First-principles data

With LDA, we obtain for h-BN-like GaN with 66.7% Sc substitution on the cation sublattice, layers constrained to be planar (0 GPa, Sc32Ga16N48 quasirandom supercell, single configuration) an a-axis length of 3.549 Å and a c-axis length of 4.432 Å.
With DD-RSH-CAM, we obtain for Zn on Al's site in Al7BN8 [Cm] (an ordered alloy, on the 4b site with 4 N neighbours at a mean 1.90 Å) a r_min(Zn–N), charge state q = +3 of 1.84 Å, a Zn dopant offset from the lattice site at q = +3 of 0.34 Å, a r_min(Zn–N), charge state q = +2 of 1.88 Å, a Zn dopant offset from the lattice site at q = +2 of 0.26 Å, a r_min(Zn–N), charge state q = -1 of 1.98 Å and a Zn dopant offset from the lattice site at q = -1 of 0.02 Å.
Calculations on the unimolecular dissociation pathway IrCl3(OH)⁻ → OH⁻ + IrCl3 in vacuum with ωB97M-V//ωB97X-D3(BJ) (remark: not checked against measurements) yield a ΔE_diss(0 K) of 5.14 eV.
With r2SCAN, we obtain for one N atom replacing one O atom in a-InGaZnO4 cooled at a rate of 270 K ps⁻¹ (first coordination shell of the O site before defect formation: Ga 1.90 Å, Zn 1.98 Å, Zn 2.05 Å, In 2.19 Å) (remark: a learned potential made the glass; not checked against measurements, and a related check on crystals missed; the RPA puts such levels lower in energy; one site in one model) a (1+/1−) CTL below the CBM of 0.62 eV.
With HSE06 on r2SCAN+rVV10 geometries, we obtain for boron-doped wurtzite Al0.67Sc0.33N (16.7% of cation sites) ((0001) film under -3% biaxial strain, one quasirandom Al24Sc16B8N48 supercell, lowest of the unconstrained polarization-reversal paths found, 48 f.u. reversed) a theoretical E_gap (at the transition state) of 3.35 eV.
With r2SCAN, we obtain for the La_Ta defect in B-Ta2O5 a Q_Bader(La), q = +4 of 2.27 e, a Q_Bader(La), q = +2 of 2.24 e, a Q_Bader(La), q = 0 of 2.23 e and a Q_Bader(La), q = -2 of 2.20 e.
Calculations on thermal atomic layer deposition of IrAl from Ir(CH2CHCH2)3, followed by AlCl3 and then H2, on the mixed Al/Ir-terminated IrAl(110) surface (doses: 10 Pa for 2 s then 100 Pa for 10 s then 100 Pa for 10 s, with 5 s purges) with a mean-field microkinetic model on r2SCAN+rVV10//rev-vdW-DF2 (worse than guessing on published processes) (remark: this model missed its lab check; the model has no sink for the precursor's carbon, so any that stays limits growth; self-limited growth, off the film's composition; not yet steady) yield a net Al GPC at 200 °C of 0.061 atoms/nm² and a net Ir GPC at 200 °C of 0.95 atoms/nm².
With r2SCAN, we obtain for Ru substituting for Al at the Σ3 (111)[1-10] symmetric tilt grain boundary in CsCl-type RuAl (3.24 solute atoms per nm²) a minimum Ru-Ru distance of 2.64 Å, a d_min(Ru-Al) of 3.06 Å, a QTAIM (Bader) atomic charge of the Ru solute of -0.04 e and a change in grain boundary normal expansion with respect to the clean boundary of 0.10 Å.
Calculations on a two-dimensional SnSe monolayer with the SnS-type lattice (at +4% strain along the zigzag axis with the other axis held, uniform polarization reversal at fixed lattice, at the transition state) with r2SCAN+rVV10 (remark: not checked against measurements) yield a distance from 5-fold coordinated tin to the nearest selenium atom of 2.67 Å and a longest Sn–Se bond length (5-fold coordinated Sn) of 3.42 Å.
Calculations on cubic C [Fd-3m] (relaxed (111)[11-2] shear, constant hydrostatic P = 8 GPa, stress and strain measured from the pressurized state) with r2SCAN yield a strain enthalpy ΔH at shear strain γ = 1.4% of 1.8 meV/atom, a strain enthalpy ΔH at shear strain γ = 3.5% of 11.2 meV/atom, a strain enthalpy ΔH at shear strain γ = 7% of 43.8 meV/atom, a strain enthalpy ΔH at shear strain γ = 10.5% of 96.1 meV/atom, a strain enthalpy ΔH at shear strain γ = 14% of 166.2 meV/atom and a strain enthalpy ΔH at shear strain γ = 17.5% of 252.1 meV/atom.
With HSE06 on r2SCAN+rVV10 geometries, we obtain for polar o-Hf0.5Zr0.5O2 with 3.12% of the cations replaced by Mg and 1.56% of the O sites left vacant as compensation ((001) film, +3% epitaxial strain, one Zr16Hf15MgO63 SQS supercell) (remark: not checked against measurements) a theoretical E_gap (counting any defect levels) of 5.22 eV.
With r2SCAN+rVV10, we obtain for the short-circuited ZrB2/wz-GaN/ZrB2 heterostructure (Zr-terminated electrodes, all layers (0001)-oriented) (8-cation-layer film, ZrB2 (AlB2 structure) strained to the film lattice, abrupt monodomain model, polarization pointing from the first layer to the last) (remark: not checked against measurements) a layer-projected DOS at the Fermi energy, cation layer 7 of 0.0034 per eV per cation and a layer-projected DOS at the Fermi energy, cation layer 8 of 0.0044 per eV per cation.
Calculations on an added Ag atom in a-Na2Si2O5 (charge 0 e, most stable site in each amorphous cell, cell-averaged) with r2SCAN (remark: not checked against measurements; a learned potential made the glass) yield a dissolution energy relative to bulk Ag of 2.46 eV and an E_sol (ref. free Ag atom) of -0.42 eV.
Calculations on the O_N-P_Si associate in β-Si3N4 (charge +1, spin 1/2, on the N site with 3 Si at a mean 1.73 Å, about Cs symmetry, nucleus: Si with 4 N at 1.70 to 1.78 Å, 2.89 Å from the atom with the most spin, mean of 2 alike) with HSE06 (remark: this charge is never the stable one) yield a net unpaired spin inside the atomic Voronoi polyhedron of 0.002 electrons and a d-orbital spin population in the atom's PAW sphere of 0.001 electrons.
With LAK on r2SCAN geometries, we obtain for an O atom (bonded to 1 In, 1 Ga and 1 Zn; 2.68 Å from the defect) at interstitial H (charge -1; as H on metal; nearest metals In at 1.8 Å, In at 2.0 Å, In at 3.0 Å, Ga at 3.0 Å and Zn at 3.2 Å) in amorphous 2:1:2 indium-gallium-zinc oxide (remark: such values missed their lab check; a learned potential made the glass; usually not the lowest form at this charge) a C_Q (e²qQ/h) of ¹⁷O of -5.25 MHz.
With r2SCAN, we obtain for interstitial oxygen in amorphous gallium zinc oxide (Ga:Zn = 5:1) (at a site where it rests at charge 0 as a peroxide ion, with O bonded to Ga at 1.89 Å, and O bonded to Ga at 1.93 Å, Ga at 1.96 Å, Fermi level at the conduction band minimum, against ½O2) (remark: a learned potential made the glass; not checked against measurements, and a related check on crystals missed; a single hole may be bound too weakly; one site in one model) a defect formation energy, q = -1 of 0.02 eV.